HSE06+D3 run on C6H16O4P2 (space group No. 2), pressurized to 2 GPa finished: calculated direct band gap = 5.437 eV